Zr8C3N4 (C2/m) by DFT (r2SCAN) -> bulk modulus B 227 GPa
SnTi$_3$O$_8$ (#65) by hybrid DFT (HSE06) -> calculated electronic band gap 3.38 eV
Ir$_2$Sc$_3$ (#164), start: PBEsol by G₀W₀@PBEsol -> electron lifetime at 2 eV (G0W0 on PBEsol) 6.8 fs, hot-electron inelastic scattering length at 2 eV by G0W0 starting from PBEsol 1.4 nm, inelastic lifetime τ of 2 eV holes from PBEsol-based G0W0 6.3 fs, hole IMFP at 2 eV from PBEsol-based G0W0 0.9 nm, hot-electron inelastic scattering length at 5 eV by G0W0 starting from PBEsol 0.4 nm
Ag$_8$Se (#139) by r2SCAN+rVV10 -> bulk modulus B 104 GPa
Ga$_2$Ti$_6$C (#164) by r2SCAN, for the best-conducting or the mean polarisation (remark: above a zero of ε1 at 0.54 eV that is too damped to count) -> lowest plasmon energy for the most conductive or the average polarisation 17.49 eV
Y4RuIn3 (P4/mmm) by r2SCAN, with independent particles -> imaginary part of the film's refractive index at 365 nm 2.69, index of refraction of the film at 365 nm 2.19
Ti4Co3 (R-3), (3-1-21) surface by DFT (r2SCAN) -> γ$_{surf}$ 2.31 J/m²
IrSrBa$_2$ (#63) by r2SCAN+rVV10 -> calculated density 5.87 g/cm³, decomposition energy (negative if stable) 54 meV/atom, cohesive energy 3.63 eV/atom, Fermi-level density of states 0.63 per eV per atom
B-site ordered inverse spinel Fe$_2$NiO$_4$ (#91), temperature: 300 by Boltzmann equation in r2SCAN+U (remark: without scattering by spins) -> κ$_l$,avg at room temperature from r²SCAN+U 26.78 W/mK, κ$_{lat}$ along the lowest-conductivity axis (T = 300 K, BTE, r²SCAN+U) 26.10 W/mK, r2SCAN+U Boltzmann-transport phonon thermal conductivity anisotropy factor (highest/lowest direction) at room temperature 1.08; vs experiment: Fe2NiO4 (inverse spinel, Fd-3m): thermal conductivity = 3.8 W/(m K) (298 K, approximate value)
Ga$_5$P$_3$Se$_3$ (010) surface (#9) by r2SCAN+rVV10 -> γ$_{surf}$ 0.50 J/m²
Sc$_2$N (#227), spin-orbit: if heavy by DFT (r2SCAN) -> ρ(300 K) for 8 nm × 8 nm wire (r2SCAN, SOC-corrected where applicable) 52.5 μΩ cm
Ge$_2$Te$_3$ (#2) by Meep, on r2SCAN+rVV10 with the gap of HSE06 -> extinction ratio of the wire grid at 365 nm 21.9 dB, transmission of the wire grid at 365 nm 69 %
Au2InGa2 (P-3m1) by r2SCAN+rVV10 -> shear modulus 9 GPa, E 27 GPa
PtSr$_2$As$_2$ (130) surface (#71) by DFT (r2SCAN) -> γ$_{surf}$ 0.69 J/m²
CaDyScSe4 (P2/m) by DFT (r2SCAN) -> formation energy -2.15 eV/atom
rutile FeF$_2$ (#136), temperature: 300 by hybrid DFT (HSE06) -> relative weight of the four-phonon channel in the scattering of phonons that carry heat, from HSE06-based Boltzmann transport at room temperature 11.5 %, phonon mean-free-path at a normalised accumulated thermal conductivity of 0.5 at room temperature (Peierls–Boltzmann equation, HSE06) 14.1 nm
Ni$_2$FeB (#62) by DFT (r2SCAN) -> formation energy -0.20 eV/atom
Fe$_2$Cu$_3$CaSb$_2$O$_{12}$ (#201) by r2SCAN+U+rVV10 -> formation energy -1.64 eV/atom
RhBiS (#198) by HSE06+D3 -> calculated electronic band gap 1.01 eV
half-Heusler SnPtTh by r2SCAN+rVV10 -> bulk modulus B 121 GPa
YPS (#62) by r2SCAN+rVV10 -> V/N 19.8 Å³/atom
Al$_5$Fe (#140) by DFT (r2SCAN) -> mean imaginary relative permittivity ε″ due to interband transitions in the 800–2500 nm range 35.0, volume-normalized absorption cross-section of a small spherical particle in water, averaged over λ = 700–1350 nm 3.7 μm² per μm³, volume-normalized absorption cross-section of a small spherical particle in water, averaged over λ = 400–700 nm 8.0 μm² per μm³
RhFe$_3$ (#123) by r2SCAN+DMFT at 600 K with a fixed double counting -> sensitivity of the electrical resistivity to a factor-of-ten decrease in the assumed scattering rate 9 %, DMFT power factor in the paramagnetic state at 600 K 0.0 μW/(cm K²), electronic contribution to the thermal conductivity of the paramagnetic phase at 600 K (DMFT) 19.1 W/mK
SmKB$_{12}$ (#225) by DFT (r2SCAN) -> reflectance difference between polarizations at 633 nm 0 points, mean imaginary relative permittivity ε″ due to interband transitions in the 800–2500 nm range 0.1, volume-normalized absorption cross-section of a small spherical particle in water, averaged over λ = 700–1350 nm 0.34 μm² per μm³, volume-normalized absorption cross-section of a small spherical particle in water, averaged over λ = 400–700 nm 5.6 μm² per μm³